trigonal AsKO₈P₂ [No. 147], temperature: 300 | Boltzmann equation in PET-MAD (on a structure that the potential relaxed and DFT didn't) | MLIP-BTE ⟨κ_lat⟩ at 300 K: 3.50 W m-1 K-1 | largest principal value of the lattice thermal conductivity tensor at 300 K (machine learning interatomic potential, phonon BTE): 4.80 W m-1 K-1 | MLIP-BTE phonon thermal conductivity at 300 K, minimised over all directions: 1.00 W m-1 K-1 | max/min LTC anisotropy at 300 K (MLIP-BTE): 4.76 | average isotopically pure lattice thermal conductivity at 300 K (BTE, machine-learning potential): 3.50 W m-1 K-1 | mean frequency-normalised phonon linewidth at 300 K from MLIP-based Boltzmann transport: 2.7 %
BaGe(BO3)2 [R-3], temperature: 300 | Boltzmann equation in PET-MAD, on a structure that the potential relaxed and DFT didn't | MLIP-BTE ⟨κ_lat⟩ at 300 K: 4.36 W m-1 K-1 | largest principal value of the lattice thermal conductivity tensor at 300 K (machine learning interatomic potential, phonon BTE): 4.94 W m-1 K-1 | MLIP-BTE phonon thermal conductivity at 300 K, minimised over all directions: 3.19 W m-1 K-1 | max/min LTC anisotropy at 300 K (MLIP-BTE): 1.55 | average isotopically pure lattice thermal conductivity at 300 K (BTE, machine-learning potential): 4.42 W m-1 K-1 | mean frequency-normalised phonon linewidth at 300 K from MLIP-based Boltzmann transport: 2.1 %
orthorhombic BaGa₂O₄ [No. 40], temperature: 300 | Boltzmann equation in PET-MAD, on a structure that the potential relaxed and DFT didn't | MLIP-BTE ⟨κ_lat⟩ at 300 K: 1.70 W m-1 K-1 | largest principal value of the lattice thermal conductivity tensor at 300 K (machine learning interatomic potential, phonon BTE): 1.92 W m-1 K-1 | MLIP-BTE phonon thermal conductivity at 300 K, minimised over all directions: 1.46 W m-1 K-1 | max/min LTC anisotropy at 300 K (MLIP-BTE): 1.32 | average isotopically pure lattice thermal conductivity at 300 K (BTE, machine-learning potential): 1.70 W m-1 K-1 | mean frequency-normalised phonon linewidth at 300 K from MLIP-based Boltzmann transport: 4.8 %
orthorhombic BeGeO₄Zn [No. 62], temperature: 300 | Boltzmann equation in PET-MAD, on a structure that the potential relaxed and DFT didn't | MLIP-BTE ⟨κ_lat⟩ at 300 K: 7.25 W m-1 K-1 | largest principal value of the lattice thermal conductivity tensor at 300 K (machine learning interatomic potential, phonon BTE): 9.35 W m-1 K-1 | MLIP-BTE phonon thermal conductivity at 300 K, minimised over all directions: 4.03 W m-1 K-1 | max/min LTC anisotropy at 300 K (MLIP-BTE): 2.32 | average isotopically pure lattice thermal conductivity at 300 K (BTE, machine-learning potential): 7.38 W m-1 K-1 | mean frequency-normalised phonon linewidth at 300 K from MLIP-based Boltzmann transport: 1.7 %
cubic Ba₂MoO₆Zn [No. 225], temperature: 300 | Boltzmann equation in PET-MAD, on a structure that the potential relaxed and DFT didn't | MLIP-BTE ⟨κ_lat⟩ at 300 K: 4.40 W m-1 K-1 | largest principal value of the lattice thermal conductivity tensor at 300 K (machine learning interatomic potential, phonon BTE): 4.40 W m-1 K-1 | MLIP-BTE phonon thermal conductivity at 300 K, minimised over all directions: 4.40 W m-1 K-1 | max/min LTC anisotropy at 300 K (MLIP-BTE): 1.00 | average isotopically pure lattice thermal conductivity at 300 K (BTE, machine-learning potential): 4.52 W m-1 K-1 | mean frequency-normalised phonon linewidth at 300 K from MLIP-based Boltzmann transport: 2.6 %
orthorhombic GeLi₂O₃ [No. 36], temperature: 300 | Boltzmann equation in PET-MAD, on a structure that the potential relaxed and DFT didn't | MLIP-BTE ⟨κ_lat⟩ at 300 K: 13.15 W m-1 K-1 | largest principal value of the lattice thermal conductivity tensor at 300 K (machine learning interatomic potential, phonon BTE): 17.11 W m-1 K-1 | MLIP-BTE phonon thermal conductivity at 300 K, minimised over all directions: 9.68 W m-1 K-1 | max/min LTC anisotropy at 300 K (MLIP-BTE): 1.77 | average isotopically pure lattice thermal conductivity at 300 K (BTE, machine-learning potential): 13.55 W m-1 K-1 | mean frequency-normalised phonon linewidth at 300 K from MLIP-based Boltzmann transport: 1.4 %
tetragonal AgLaSe₂ [No. 113], temperature: 300 | Boltzmann equation in PET-MAD, on a structure that the potential relaxed and DFT didn't | MLIP-BTE ⟨κ_lat⟩ at 300 K: 0.99 W m-1 K-1 | largest principal value of the lattice thermal conductivity tensor at 300 K (machine learning interatomic potential, phonon BTE): 1.05 W m-1 K-1 | MLIP-BTE phonon thermal conductivity at 300 K, minimised over all directions: 0.96 W m-1 K-1 | max/min LTC anisotropy at 300 K (MLIP-BTE): 1.10 | average isotopically pure lattice thermal conductivity at 300 K (BTE, machine-learning potential): 0.99 W m-1 K-1 | mean frequency-normalised phonon linewidth at 300 K from MLIP-based Boltzmann transport: 5.5 %
rhombohedral AuS₂Sc [No. 166], temperature: 300 | Boltzmann equation in PET-MAD, on a structure that the potential relaxed and DFT didn't | MLIP-BTE ⟨κ_lat⟩ at 300 K: 9.06 W m-1 K-1 | largest principal value of the lattice thermal conductivity tensor at 300 K (machine learning interatomic potential, phonon BTE): 10.87 W m-1 K-1 | MLIP-BTE phonon thermal conductivity at 300 K, minimised over all directions: 8.15 W m-1 K-1 | max/min LTC anisotropy at 300 K (MLIP-BTE): 1.33 | average isotopically pure lattice thermal conductivity at 300 K (BTE, machine-learning potential): 9.08 W m-1 K-1 | mean frequency-normalised phonon linewidth at 300 K from MLIP-based Boltzmann transport: 1.5 %